Task: estimate the MACE-MPA-0 (machine-learned potential) result for F6 Mn1 Ti1 (Fm3̄m, #225) (-1% uniaxial strain along [111]).
Answer: lowest q = 0 optical phonon frequency ν_opt (minus sign if imaginary) -25.23 cm^-1